DFT results

formula	space group	case	theory	V/N [Å³ per atom]
BaIr$_2$Cu intermetallic	R3m	(0001) in-plane biaxial strain of -3.6%	HSE06	21.4
ordered Ga$_{0.5}$Al$_{1.5}$NSb	P3m1	-	r2SCAN	18.3